Simulation summary

Calculations on tetragonal Ti<sub>2</sub>CrIn intermetallic [P4/mmm, no. 123] with r²SCAN yield a per-atom electron population of the occupied Ti(3d) states of 2.9, a Ti 3d-band center vs. E<sub>F</sub> (occupied states) of -1.60 eV, a per-atom electron population of the occupied Cr(3d) states of 5.3, a Cr 3d-band center vs. E<sub>F</sub> (occupied states) of -1.50 eV, a per-atom electron population of the occupied In(5s) states of 1.1 and an In 5s-band center vs. E<sub>F</sub> (occupied states) of -6.30 eV.
With r2SCAN+rVV10, we obtain for monoclinic MnVTe<sub>4</sub> (manganese vanadium telluride) [P2/m, no. 10] a per-atom electron population of the occupied Te(5p) states of 4.4 and a Te 5p-band center vs. E<sub>F</sub> (occupied states) of -2.72 eV.
With r²SCAN, we obtain for Hf2TiNi2Pd2P4 [Pm] a per-atom electron population of the occupied Pd(4d) states of 9.2, a Pd 4d-band center vs. E<sub>F</sub> (occupied states) of -4.12 eV, a per-atom electron population of the occupied P(3p) states of 3.8 and a P 3p-band center vs. E<sub>F</sub> (occupied states) of -4.64 eV.
Calculations on tetragonal TaRuRhGa intermetallic [I-4m2, no. 119] with r²SCAN yield a per-atom electron population of the occupied Ta(5d) states of 3.7, a Ta 5d-band center vs. E<sub>F</sub> (occupied states) of -3.58 eV, a per-atom electron population of the occupied Ru(4d) states of 7.4, a Ru 4d-band center vs. E<sub>F</sub> (occupied states) of -2.82 eV, a per-atom electron population of the occupied Rh(4d) states of 8.3 and a Rh 4d-band center vs. E<sub>F</sub> (occupied states) of -3.48 eV.
Calculations on orthorhombic BaCuAmS<sub>3</sub> (barium copper americium sulfide) [Cmcm, no. 63] with r²SCAN yield a per-atom electron population of the occupied Ba(5p) states of 6.0, a Ba 5p-band center vs. E<sub>F</sub> (occupied states) of -13.20 eV, a per-atom electron population of the occupied Cu(3d) states of 9.7, a Cu 3d-band center vs. E<sub>F</sub> (occupied states) of -2.28 eV, a per-atom electron population of the occupied Am(6d) states of 2.1 and a per-atom electron population of the occupied Am(5f) states of 6.4.
Calculations on monoclinic La<sub>3</sub>Pt<sub>4</sub>In<sub>7</sub> intermetallic [C2/m, no. 12] with r²SCAN yield a per-atom electron population of the occupied In(5s) states of 1.1, an In 5s-band center vs. E<sub>F</sub> (occupied states) of -5.84 eV, a per-atom electron population of the occupied In(5p) states of 2.0 and an In 5p-band center vs. E<sub>F</sub> (occupied states) of -3.05 eV.
With r2SCAN+rVV10, we obtain for GdSbAt6 [C2] a per-atom electron population of the occupied Gd(5d) states of 1.8, a DOS-weighted average of E − E<sub>VBM</sub> over occupied Gd 5d states of -2.29 eV, a per-atom electron population of the occupied Gd(4f) states of 7.1, a DOS-weighted average of E − E<sub>VBM</sub> over occupied Gd 4f states of -5.07 eV, a per-atom electron population of the occupied Sb(5s) states of 2.0 and a DOS-weighted average of E − E<sub>VBM</sub> over occupied Sb 5s states of -8.31 eV.
Calculations on RbLiSnSb2 [I-4m2] with r2SCAN+rVV10 yield a per-atom electron population of the occupied Rb(4p) states of 6.0, a Rb 4p-band center vs. E<sub>F</sub> (occupied states) of -11.98 eV, a per-atom electron population of the occupied Sn(5s) states of 1.4, a Sn 5s-band center vs. E<sub>F</sub> (occupied states) of -7.92 eV, a per-atom electron population of the occupied Sn(5p) states of 2.6 and a per-atom electron population of the occupied Sb(5s) states of 1.7.
Calculations on cubic Fr₂PtCl₆ [No. 225] with r2SCAN+rVV10 yield a per-atom electron population of the occupied Pt(5d) states of 8.0, a DOS-weighted average of E − E<sub>VBM</sub> over occupied Pt 5d states of -3.10 eV, a per-atom electron population of the occupied Cl(3p) states of 5.4 and a DOS-weighted average of E − E<sub>VBM</sub> over occupied Cl 3p states of -1.50 eV.
With r²SCAN, we obtain for orthorhombic Ba<sub>2</sub>PtAg<sub>3</sub> intermetallic [Fmmm, no. 69] a per-atom electron population of the occupied Ba(5p) states of 6.0, a Ba 5p-band center vs. E<sub>F</sub> (occupied states) of -13.81 eV, a per-atom electron population of the occupied Pt(5d) states of 9.5, a Pt 5d-band center vs. E<sub>F</sub> (occupied states) of -2.13 eV, a per-atom electron population of the occupied Ag(4d) states of 9.9 and an Ag 4d-band center vs. E<sub>F</sub> (occupied states) of -4.80 eV.
Calculations on rhombohedral Ga<sub>2</sub>(TeO<sub>3</sub>)<sub>3</sub>·3H<sub>2</sub>O [R3c, no. 161] with r²SCAN yield a per-atom electron population of the occupied Te(5s) states of 1.4, a DOS-weighted average of E − E<sub>VBM</sub> over occupied Te 5s states of -7.72 eV, a per-atom electron population of the occupied Te(5p) states of 1.9, a DOS-weighted average of E − E<sub>VBM</sub> over occupied Te 5p states of -3.63 eV, a per-atom electron population of the occupied O(2p) states of 5.0 and a DOS-weighted average of E − E<sub>VBM</sub> over occupied O 2p states of -2.70 eV.
With r²SCAN, we obtain for hexagonal NbRhGa intermetallic [P6<sub>3</sub>/mmc, no. 194] a per-atom electron population of the occupied Ga(4p) states of 2.2 and a Ga 4p-band center vs. E<sub>F</sub> (occupied states) of -3.65 eV.